Computed values

* Ca2LaNbO6 in C2/m: MACE-MPA-0 (machine-learned potential) wavenumber of the lowest-lying optical phonon at the Brillouin zone centre (negative if imaginary) -55.12 cm-1
* hexagonal TaSiSe2 in P6_3/mmc: SevenNet-l3i5 (machine-learned potential) wavenumber of the lowest-lying optical phonon at the Brillouin zone centre (negative if imaginary) -26.51 cm-1